Computed values

Formula & Symmetry & System & Method & Remark & Fermi velocity averaged over the Fermi surface [×10⁵ m/s] \\
\hline
Sn$_2$Li$_7$ & Cmmm, no. 65 & structure optimized with r2SCAN, axes chosen so that b > a > c & LAK & - & 6.30 \\
K$_6$ZnBi$_5$ & Pmmn, no. 59 & r2SCAN structure, axes a < c < b & PBEsol & without dispersion, so weakly bound layers or chains may lie too far apart; its Fermi surface is small, so slight doping could change this greatly & 3.45 \\
Lu3Pt4 & R-3 & r2SCAN structure & LAK & - & 5.33 \\
epsilon1-tricopper germanide & - & DFT-r2SCAN optimised structure, a$_0$ < c$_0$ < b$_0$ & HSE06 & - & 11.8 \\
IrSrGe$_3$ & I4mm, no. 107 & geometry optimized at the r²SCAN level & r²SCAN & - & 6.74 \\
BaAg2Sn2 & I4/mmm & r2SCAN structure & r²SCAN & - & 9.03 \\
LuNiC2 & Amm2 & r2SCAN structure, axes a < b < c & HSE06 & the lattice has imaginary phonons at 295 K in one or more functionals & 6.67 \\
klockmannite CuSe & P63/mmc & r2SCAN structure & r²SCAN & - & 5.35 \\
Ga$_8$CoY$_2$ & P4/mmm, no. 123 & geometry optimized at the r²SCAN level & r²SCAN & - & 7.61 \\
pyrite-type rhodium ditelluride & - & geometry optimized at the r²SCAN level & LAK & - & 4.93 \\
ZrPdGe & Pnma & r2SCAN structure, axes b < a < c & HSE06 & its Fermi surface is small, so slight doping could change this greatly & 3.95 \\
Ni$_2$CaSi & P6$_3$/mmc, no. 194 & geometry optimized at the r²SCAN level & r²SCAN & - & 6.32 \\
Heusler SnNi$_2$Mg & - & geometry optimized at the r²SCAN level & HSE06 & - & 9.74 \\
D023 TlPd$_3$ & - & geometry optimized at the r²SCAN level & PBEsol & - & 4.54 \\
Bi$_3$Ba$_2$ & Immm, no. 71 & crystal structure from r²SCAN, cell edges a, b, c in order of increasing length & PBEsol & without dispersion, so weakly bound layers or chains may lie too far apart & 7.15 \\
Tl$_2$Sr & P6$_3$/mmc, no. 194 & geometry optimized at the r²SCAN level & r2SCAN with spin–orbit coupling & - & 5.11 \\